Calculated properties

Task: estimate the PBEsol result for Ce1 Pd1 Sb1 (P63/mmc).
Answer: DOS within ~0.2 eV of E_F 2.888 states/eV per atom, degree of spin polarisation around E_F 91.16 %, polycrystalline shear modulus in the Voigt-Reuss-Hill approximation 32.76 GPa, Young's modulus (Voigt–Reuss–Hill average) 87.11 GPa, elastic modulus C11 163.9 GPa and elastic modulus C12 104.8 GPa

Task: estimate the rVV10 result for the (0001) face of Nb1 Ru3 (P63/mmc) (film thickness 4.3 Å).
Answer: DOS within ~0.2 eV of E_F 1.300 states/eV per atom

Task: estimate the HSE06 result for the (11-20) face of Ge2 Ni1 Sr1 (R-3m) (film thickness 6.0 Å) (remark: doubtful).
Answer: DOS within ~0.2 eV of E_F 0.314 states/eV per atom

Q: What does r2SCAN give for the (11-20) face of In1 Sb1 Sn1 (R3m) (film thickness 4.2 Å) (remark: doubtful)?
A: The DOS within ~0.2 eV of E_F is 0.411 states/eV per atom.

Q: What does r2SCAN give for the (110) face of Ba1 Ca1 Zn1 (P4/mmm) (film thickness 5.5 Å) (remark: doubtful)?
A: The DOS within ~0.2 eV of E_F is 1.059 states/eV per atom.

Task: estimate the LDA result for ordered Ga0.6Al0.4P0.4Sb0.6 (R3m).
Answer: DOS within ~0.2 eV of E_F 0.032 states/eV per atom

Task: estimate the LDA result for the (10-10) face of Al3 Ir2 Rh1 Zr3 (P-62m) (film thickness 18.3 Å).
Answer: DOS within ~0.2 eV of E_F 0.664 states/eV per atom

Q: What does rMS-RPBEl give for Al1 Fe1 Mn1 Mo1 (F-43m)?
A: The DOS within ~0.2 eV of E_F is 0.287 states/eV per atom and the Fermi velocity averaged over the Fermi surface is 2.024 10⁵ m/s.

Task: estimate the r2SCAN result for the (100) face of In2 La1 Pd1 Rh1 (P4/nmm) (film thickness 9.1 Å).
Answer: DOS within ~0.2 eV of E_F 0.579 states/eV per atom

Task: estimate the PBEsol result for the (010) face of Co1 Ga2 Mg1 (P21/c) (film thickness 3.6 Å) (remark: doubtful: the average over energy may be far from the value at the Fermi level itself, and can even change the other way).
Answer: DOS within ~0.2 eV of E_F 0.434 states/eV per atom

Q: What does PBEsol give for the (010) face of Co1 P1 Sc1 (Pnma) (film thickness 7.4 Å)?
A: The DOS within ~0.2 eV of E_F is 0.625 states/eV per atom.

Task: estimate the PBEsol result for the (100) face of Sb5 Sc1 Y4 (I4/m) (film thickness 14.4 Å).
Answer: DOS within ~0.2 eV of E_F 0.181 states/eV per atom